Formula & Symmetry & System & Method & Remark & Result \\
\hline
EtOH adsorbed on amorphous InGaZnO4 with 6.9 OH per nm² & - & coverage 0.86 per nm², intact & ωB97M-V//r2SCAN+rVV10 & not checked against measurements; one small patch, and a learned potential made the glass; the surface is metastable, as it has a lower form & adsorption energy (negative if bound) -1.11 eV \\
hydrogenated amorphous silicon carbide (SiC:H) with 42% H (modelled as Si40C44H60) & - & reaction Si-C + H2O → Si-OH + H-C of one molecule with one Si-C bond, at one 1.91 Å bond picked for a low product, with the attacked Si bonded to 1 H and 3 C, and the leaving C to 1 H and 3 Si at angles of 101°, 103° and 131° to the bond & r2SCAN on r2SCAN+rVV10 geometries & the same calculation in r2SCAN+rVV10 missed its lab check on reaction energies; the glass is a bond-switching model & reaction energy (from the free gas and the empty glass, negative if favourable) -1.51 eV \\
cubic tungsten & Im-3m, #229 & substitutional manganese atom (Mn_W) & r2SCAN & it's magnetic in only some functionals & relaxation volume (216-site supercell) -2.2 Å³; distance from the defect atom to the nearest W atom 2.75 Å; Bader charge of the Mn defect atom 0.38 e; local magnetic moment of the Mn defect atom along the cell's 3.17 μB \\
gas-phase reaction Hf(CH3O)3Cp + cyclo[CH2SiH2CH2SiH2] → Hf(CH2SiH2CH2SiH2OCH3)(CH3O)2Cp & - & second reactant: a molecular model of a carbosilane ring of two Si; surface modeled: a low-k organosilicate & PW6B95-D3(BJ)//ωB97X-D3(BJ) & not checked against measurements & activation enthalpy at 298 K (from separated reactants, singlet path) 36.3 kJ/mol \\
a free-standing (110) film of 8 cation layers cut from cubic (fluorite, Fm-3m) CeO2 & - & with 6 H2O taken up on each face per 42 Å² cell & r2SCAN on r2SCAN+rVV10 geometries & not checked against measurements & energy relative to the bulk cubic (fluorite, Fm-3m) phase and free H2O at 0 K -244.8 meV per cation \\
gas-phase reaction SeClBr → SeCl + Br & - & - & a collision-limit estimate on ωB97M(2)//PBE0-D3(BJ) & not checked against measurements & log10 of an upper bound on the high-pressure rate constant in s⁻¹ (200 °C) -6.5; log10 of an upper bound on the high-pressure rate constant in s⁻¹ (300 °C) -2.7; log10 of an upper bound on the high-pressure rate constant in s⁻¹ (400 °C) 0.0 \\
reaction Ni(CH3C(CH2)CH3)(tmeda)Cl* → Ni(tmeda)Cl* + CH3C(CH2)CH3* on Al/Ni-terminated NiAl(110) & - & tmeda: tetramethylethylenediamine & RPBE//rev-vdW-DF2 & further bonds break past the saddle & activation barrier from the adsorbed reactant 0.86 eV \\
amorphous indium gallium zinc oxide with an atomic ratio of In:Ga:Zn = 3:2:1 & - & O atom (bonded to 1 In and 2 Ga; 3.34 Å from the defect) at an O vacancy holding one H (charge -1; as H on metal; the missing O was bonded to 2 In and 2 Ga; nearest metals Ga at 2.0 Å, In at 2.1 Å, In at 2.2 Å, Ga at 2.2 Å and In at 3.5 Å) & r2SCAN & such values missed their lab check; a learned potential made the glass; metals trap two of the electrons, and in HSE06 such forms are almost never as stable as charge +1 & quadrupole coupling C_Q of ¹⁷O 3.33 MHz; field-gradient asymmetry η 0.34 \\
TiN(001)/a-HfO2/a-SiO2/TiN(001) with 1.7 nm⁻² of excess O & - & N atom (bonded to 6 Ti at 2.00 to 2.21 Å; bonded to the added Ti; in the electrode's outer plane against the amorphous HfO2) at Ti on Hf's site (2.1 Å into the amorphous HfO2 from the electrode's outer plane) in a stack & r2SCAN ΔSCF & atoms' shifts narrowly missed their lab check; one small model of the interface; includes a wider rearrangement of the stack & core-level N 1s binding-energy shift (relative to the same atom without the defect) 0.49 eV \\
EtSH adsorbed on bare hexagonal La2O3(0001) & - & coverage 0.83 per nm², intact & ωB97M-V//r2SCAN+rVV10 & not checked against measurements; at best metastable, as a reacted form is lower in r2SCAN+rVV10 & adsorption energy (negative if bound) -0.62 eV \\
one Li atom on free-standing monolayer h-BN with a single B vacancy, at 2% biaxial tension & - & - & RPBE on r2SCAN+rVV10 geometries & not checked against measurements; leaving the opening costs more & barrier to pass through the sheet from where it lands 1.37 eV \\
F-capped α-cristobalite SiO2 (101) facet (4.9 F per nm² before adsorption) loaded with 4.9 adsorbed HF per nm² & - & 1.63 nm² cell & r2SCAN+rVV10 & a rebuilt layer, which a real surface needn't reach & number of broken back bonds in the cell 5 \\
NiCl2 bulk & R-3m & etch reaction NiCl2(s) + HBr(g) → NiClBr(g) + HCl(g) & HSE06-D3(BJ)//r2SCAN+rVV10 & only r2SCAN+rVV10 has a lab check's verdict & overall reaction energy per atom removed 2.41 eV \\
α-Si3N4 & P31c & Ge on Si's site, on the 6c site with 4 N neighbours at a mean 1.74 Å, in the growth that favours it most, with chemical potentials relative to the elements of 0 eV for Ge and -1.6 eV for Si & r2SCAN with HSE06 band edges & not checked against measurements & formation energy with Fermi level at valence band top (charge 0) 1.07 eV; formation energy with Fermi level at valence band top (charge -1) 6.81 eV; formation energy with Fermi level at valence band top (charge -2) 11.01 eV; formation energy with Fermi level in mid gap 1.07 eV \\
tetragonal GeSi3 & P-4m2, #115 & lithium replacing silicon (Li_Si), an ordered alloy, on the 2g site with 2 Si + 2 Ge neighbours at a mean 2.38 Å & G0W0@r2SCAN + r2SCAN relaxation energies & a charge may not be stable; not converged with the cell's size; not checked against measurements & transition level above valence band (-1/-2) 0.86 eV \\
zincblende GeSi & F-43m, #216 & carbon replacing germanium (C_Ge), ordered model, neutral, 1e20 defects/cm³ & r2SCAN + T-matrix and Boltzmann transport & this method missed its lab check; the real, disordered material conducts heat much less well & mean phonon-defect scattering rate (0.5 THz) 0.0079 ns⁻¹; mean phonon-defect scattering rate (1 THz) 0.13 ns⁻¹; mean phonon-defect scattering rate (1.5 THz) 0.70 ns⁻¹; mean phonon-defect scattering rate (2 THz) 2.8 ns⁻¹; mean phonon-defect scattering rate (3 THz) 31 ns⁻¹; mean phonon-defect scattering rate (4 THz) 97 ns⁻¹ \\